{"compound": "Al1 Ga1 Mn4", "space_group": "P-1", "method": "r²SCAN", "logarithmic derivative of the magnetic moment with respect to volume": 0.77, "bulk modulus B [GPa]": 83.7}
{"compound": "Li2 Se3 Sn1", "space_group": "Cc", "method": "r²SCAN", "r2SCAN band gap without spin-orbit coupling [eV]": 1.71}
{"compound": "Ag2 Au1 Ca2", "space_group": "C2/m", "method": "r²SCAN", "unscreened Drude plasma energy [eV]": 3.89, "lowest unscreened intraband plasma energy over electric-field directions [eV]": 3.78, "position of the lowest plasmon resonance [eV]": 8.97, "−ε′/ε″ (633 nm)": 0.57, "solar absorptivity of the opaque material [%]": 34, "T_vis of a 10 nm film [%]": 36}
{"compound": "MgPt2Si", "space_group": "Cmcm", "method": "r²SCAN", "ρλ along the worst axis [×10⁻¹⁶ Ω m²]": 27.3}
{"compound": "Sc3Bi2Se", "space_group": "Fddd", "method": "r²SCAN", "mean atomic volume [Å^3/atom]": 24.8}
{"compound": "Be1 Cu4 Hf1", "space_group": "R3m", "method": "r²SCAN", "Hf 5d orbital occupancy per atom": 3.2, "occupied Hf 5d band center relative to the Fermi level [eV]": -3.16, "Cu 3d orbital occupancy per atom": 9.7, "occupied Cu 3d band center relative to the Fermi level [eV]": -3.75}
{"compound": "GdTl3", "space_group": "Pm-3m", "method": "r²SCAN", "unscreened Drude plasma energy [eV]": 5.64, "position of the lowest plasmon resonance [eV]": 10.95, "−ε′/ε″ (633 nm)": 0.89, "solar absorptivity of the opaque material [%]": 26, "T_vis of a 10 nm film [%]": 24, "average interband ε₂ between 800 and 2500 nm": 48}
{"compound": "Ni1 O8 P2 Ti1", "space_group": "R3", "method": "r2SCAN+U", "mean atomic volume [Å^3/atom]": 11.9}